Simulation summary

orthorhombic Al7CuNiPt3 (Amm2), neutral vacancy on the Pt sublattice (next to 7 Al and 1 Ni), 24-atom simulation cell, with respect to the elemental phases / WC (remark: doubtful: it includes the strain energy of another functional's geometry) / E_f 3.4 eV
trigonal Al3Pt2 (P-3m1), neutral Pt antisite on the Al site (11-fold site), 45-atom cell, Pt-rich growth conditions / PBEsol / E_f -0.1 eV
InGa2Al5N8 (Pmm2), neutral Al vacancy (site 4 of 4), 32-atom cell, from the pure elements / PBEsol / E_f 7.2 eV
orthorhombic ordered Mg0.4Zn0.6S (Imm2), neutral native S interstitial, 30-atom simulation cell, with respect to the elemental phases / MACE-MPA-0 (machine-learned potential) / E_f 1.6 eV
orthorhombic Al2InIr2NiTi3 (Amm2), neutral Ni antisite on the Ir site, 27-atom simulation cell, with respect to the elemental phases / r2SCAN / E_f 1.4 eV
orthorhombic Ba2Se3Zn (Pnma), neutral native Se interstitial, 48-atom simulation cell, with respect to the elemental phases / r²SCAN+SOC (remark: doubtful: it includes the strain energy of another functional's geometry) / E_f 1.5 eV
InAlPAs (I212121), neutral Al vacancy, 32-atom cell, from the pure elements / HSE06 (remark: doubtful: it includes the strain energy of another functional's geometry) / E_f 5.5 eV
monoclinic Al4GeN6Zn (Cm), neutral Zn antisite on the Al site (site 2 of 2), 36-atom simulation cell, with respect to the elemental phases / MACE-MPA-0+D3(BJ) (machine-learned potential) / E_f 3.5 eV
triclinic C2N5V2Zr5 (P1), neutral vacancy on the N sublattice (site 5 of 5), 28-atom simulation cell, with respect to the elemental phases / HSE06 (remark: doubtful: it includes the strain energy of another functional's geometry) / E_f 3.5 eV
cubic Hf6N8Sc (Fm-3m), neutral O interstitial defect, 30-atom simulation cell, with respect to the elemental phases / rev-vdW-DF2 (remark: doubtful: it includes the strain energy of another functional's geometry) / E_f 0.6 eV
orthorhombic Al3PtY4 (Pmm2), neutral vacancy on the Y sublattice (next to 6 Al and 1 Pt), 32-atom simulation cell, with respect to the elemental phases / SevenNet-0 (machine-learned potential) / E_f 1.8 eV
triclinic AsPd3 (P1), neutral H interstitial defect, 32-atom cell, Pd-rich growth conditions / r2SCAN / E_f 0.2 eV